Task: estimate the RPBE result for a Si dangling bond (three O back bonds) near the interface of SiO$_2$ with the polar faces of 4H-SiC (4.6 Å into the amorphous SiO2 from interface 1, the Si face, (0001), of 4H-SiC against SiO2, total charge 0, reaction: Si-H + H2S → Si-SH + H2) (remark: one path at one site in one model; an end point may not be fully relaxed; not checked against measurements).
Answer: ΔE‡ (forward) 1.69 eV

Task: estimate the r²SCAN result for an O vacancy near the interface of SiO$_2$-on-Si(001) (structure model 3) (2.0 Å into the amorphous SiO2 from interface 1, total charge 0, reaction: Si-Si + H2O → Si-OH + H-Si) (remark: one path at one site in one model; not checked against measurements).
Answer: ΔE‡ (forward) 1.02 eV, energy of the transition state relative to the final state 2.20 eV and ΔE = E$_{final}$ − E$_{initial}$ -1.18 eV

Task: estimate the r2SCAN+rVV10 result for a Si dangling bond (backed by three Si, a centre of the Pb family) near the interface of SiO$_2$/Si$_{0.75}$Ge$_{0.25}$(110) strained to Si (0.7 Å into the Si0.75Ge0.25 from interface 2, total charge 0, reaction: Si-H + HF → Si-F + H2) (remark: one path at one site in one model; an end point may not be fully relaxed; not checked against measurements).
Answer: ΔE‡ (forward) 1.31 eV